First-principles data

HSE06 predicts that the (100) surface of FePd₂Ni₅ in No. 139 (5.5 Å film) has a work function of 4.6 eV. HSE06 predicts that the (100) surface of Y₂Au₂Bi in No. 127 (11.8 Å film) has a work function of 3.6 eV. PBEsol gives the (101) surface of L10 AuCu in No. 123 (6.6 Å film) a work function of 5.1 eV. HSE06 predicts that the (100) surface of WAl in No. 129 (13.0 Å film) has a work function of 4.2 eV. HSE06 gives the (100) surface of Ag₃Cu in No. 129 (8.5 Å film) a work function of 4.2 eV. r2SCAN+rVV10 gives the (11-20) surface of CrRh₃ in No. 187 (4.0 Å film) a work function of 4.5 eV. HSE06 predicts that the (100) surface of RhAg2Zn5 in I4/mmm (3.9 Å film) has a work function of 3.9 eV. LDA predicts that a two-dimensional structure of Ti₂Sn₃S₆Se₄ in No. 12 (2 layers) (remark: doubtful) has a work function of 6.2 eV. LDA predicts that the (100) surface of Ag7Cu2 in C2/m (17.3 Å film) has a work function of 4.7 eV. WC gives the (100) surface of Ba3In2Ge2 in Immm (11.2 Å film) a work function of 2.6 eV. r2SCAN+D3(BJ)-ATM predicts that the (010) surface of Ba4SrAu in P21/m (8.4 Å film) has a work function of 2.3 eV. HSE06 predicts that the (11-20) surface of AgCuAl₄ in No. 156 (7.1 Å film) (remark: doubtful) has a work function of 4.1 eV.